First-principles data

MgSnS<sub>3</sub> (No. 148) / rVV10 / c<sub>13</sub> 40.82 GPa / c<sub>33</sub> 100.4 GPa / c<sub>44</sub> 22.73 GPa / Poisson's ratio from the Hill-averaged bulk and shear moduli 0.319
Mg3Zn2Se5 (I-4m2) / PBEsol+D3 / V/N 24 Å³ per atom
Be2Zn3CdSe2Te4 (C2), +1% uniaxial strain along [100] / hybrid DFT (HSE06) / d<sub>max</sub> from Be to its first coordination shell 2.472 Å / mean strain normal to the load axis -0.334 %
Sr<sub>6</sub>Bi<sub>3</sub>IBr<sub>2</sub> (No. 12) / DFT (r2SCAN) / wavenumber of the lowest-lying optical phonon at the Brillouin zone centre (negative if imaginary) 28.66 cm-1
B2 RhIn, biaxial ε<sub>∥</sub> = -1.6%, (110) plane / hybrid DFT (HSE06) / calculated VBM–CBM gap 0.0 eV
VTi<sub>3</sub>C<sub>2</sub>Si<sub>2</sub> (No. 25) / SevenNet-l3i5 (machine-learned potential) (remark: without LO-TO splitting) / highest phonon wavenumber at q = 0 (without LO–TO splitting) 750 cm-1
Fe2CoSn3 (Cmmm) / DFT (r2SCAN) / wavenumber of the lowest-lying optical phonon at the Brillouin zone centre (negative if imaginary) 78.63 cm-1
Mg<sub>2</sub>AgZn<sub>2</sub>Hg (No. 12), biaxial ε<sub>∥</sub> = +2.25%, (001) plane / BEEF-vdW / density of states within about 0.2 eV of the Fermi energy 0.313 states/eV per atom / direction-averaged in-plane stress σ<sub>ip</sub> (positive for tension) 2.299 GPa
MoNb<sub>6</sub>Pd (No. 139) / PET-MAD-S 1.6 (machine-learned potential) / formation energy -0.1 eV/atom
Si<sub>6</sub>GeCSn<sub>4</sub> (No. 5), biaxial ε<sub>∥</sub> = +1.2%, (001) plane / DFT (r2SCAN) / calculated VBM–CBM gap 0.0 eV
NaAgPtF6 (P312) / r2SCAN-L (remark: doubtful) / electron band mass 3.76 m0
ScCd<sub>2</sub>BiO<sub>6</sub> (No. 146), in the unit cell of ScZn<sub>2</sub>BiO<sub>6</sub> / DFT (r2SCAN) / mean nearest-neighbour distance 2.030 Å / average nearest-neighbor distance at the 3-coordinate Cd site 2.130 Å